Computed values

[r²SCAN] tetragonal Zn2CdF2Br4 (#139) (remark: doubtful: it includes the strain energy of another functional's geometry): mixing energy relative to Cd3F2Br4 and Zn3F2Br4 in the I4/mmm structure = -13.46 meV per atom